[r2SCAN+rVV10] Ba2Pt3AuBi4 (space group P-4m2, #115): intraband plasma frequency = 3.86 eV, square root of the mean-square Fermi velocity = 5.66 ×10⁵ m/s, resistivity–mean free path product (ρλ) = 20.3 ×10⁻¹⁶ Ω m², lowest plasma frequency ω_p = 2.38 eV, largest principal plasma frequency = 4.42 eV, best-axis ρλ = 16.1 ×10⁻¹⁶ Ω m²
[r²SCAN] Zr4RuCu (space group Cmmm, #65): intraband plasma frequency = 3.71 eV, square root of the mean-square Fermi velocity = 4.20 ×10⁵ m/s, resistivity–mean free path product (ρλ) = 16.2 ×10⁻¹⁶ Ω m², lowest plasma frequency ω_p = 3.34 eV, largest principal plasma frequency = 4.03 eV, best-axis ρλ = 13.7 ×10⁻¹⁶ Ω m²